Computed values

- red copper oxide (space group Pn-3m), (111) biaxial strain, ε_∥ = +2.4%, ε_⊥ = 0: optB88-vdW strain energy per atom 10.01 meV/atom, half-trace of the in-plane stress tensor (compression negative) 4.643 GPa
- cubic trisilicon tetranitride, under biaxial strain of +1.5% in the (001) plane: r2SCAN+D3(BJ) strain energy per atom 6.909 meV/atom, half-trace of the in-plane stress tensor (compression negative) 8.955 GPa
- In3GaP4 (space group P-43m), under biaxial strain of -1% in the (001) plane: PET-OMat-S (machine-learned potential) strain energy per atom 1.385 meV/atom, half-trace of the in-plane stress tensor (compression negative) -0.919 GPa
- InLiO (space group P4/mmm), under biaxial strain of +1.5% in the (001) plane: MACE-MPA-0 (machine-learned potential) strain energy per atom 2.440 meV/atom, half-trace of the in-plane stress tensor (compression negative) 1.838 GPa
- ditantalum pentoxide (space group Pbam), under biaxial strain of +2.4% in the (010) plane: DFT (PBE) strain energy per atom 3.345 meV/atom, half-trace of the in-plane stress tensor (compression negative) 1.137 GPa
- Ti5SnN6 (space group C2/m), +1.5% biaxial strain in the (001) plane: GFN1-xTB (tight binding) strain energy per atom 5.083 meV/atom, half-trace of the in-plane stress tensor (compression negative) 4.672 GPa
- WTi3Si4 (space group Pmm2), [001] axis strained uniaxially by -4.5%: PET-MAD-S 1.6 (machine-learned potential) strain energy per atom 7.841 meV/atom, uniaxial stress (+ tensile, − compressive) -3.052 GPa
- Zn2SSe (space group P-4m2), -0.8% biaxial strain in the (001) plane: Stillinger-Weber (force field) strain energy per atom 0.877 meV/atom, half-trace of the in-plane stress tensor (compression negative) -0.819 GPa